Simulation summary

Crystal, Case, Theory, Remark, Ni 2p3/2 core-level binding energy relative to E_F (calibrated against one experimental peak) [eV]
"clean NiSi(010) (Pnma setting, b the shortest axis)", "surface Ni atom (bonded to 4 Si, and to I of the adsorbate; 0.1 Å above the adsorbate-free surface's top heavy atom; one of 2 alike) beside intact adsorbed SiI4, surface concentration Γ = 0.89 nm⁻²", r²SCAN ΔSCF on r²SCAN+rVV10 geometries, "its lab check passed, but had no case like this; the thin slab distorts; the surface is metastable, as it has a lower form; partly dissociated, with a bond stretched by over 18%; its calibration, in a metal, may not carry over; at best metastable, as a reacted form is lower", 852.99